Calculations on Lu(OH)Se (space group No. 11) with DFT-r2SCAN yield a cell volume per atom of 15.8 Å³ per atom. Calculations on LaCuPb (space group P63/mmc) with DFT-r2SCAN yield a ratio of absorption cross-section to particle volume for a small sphere suspended in water at wavelengths of 400 to 700 nm of 16 μm²/μm³ and a ratio of absorption cross-section to particle volume for a small sphere suspended in water at wavelengths of 700 to 1350 nm of 4.9 μm²/μm³. Calculations on Co2Pd (space group No. 62) with DFT-r2SCAN yield a total magnetic moment per atom of 1.38 μ_B/atom. With DFT-r2SCAN, we obtain for La2Pt4In3Si (space group No. 115) an average Bader charge of La of 1.67 e, an average Bader charge of Pt of -1.30 e, an average Bader charge of In of 0.51 e and an average Bader charge of Si of 0.33 e. With r2SCAN+rVV10, we obtain for C30H32N2 (space group No. 2) an E_above_hull of 151 meV atom⁻¹, a cohesion energy of 4.96 eV per atom and a crystal density of 1.23 g/cc. With DFT-r2SCAN, we obtain for SrNiIn6 (space group P4/mmm) a K0 of 55 GPa. Calculations on MgTi4GaC2 (space group P-6m2) with DFT-r2SCAN yield a DOS at EF of 0.46 per eV per atom. Calculations on Cd3BeS4 (space group No. 215) with DFT-r2SCAN yield an average electron effective mass of 0.22 m₀.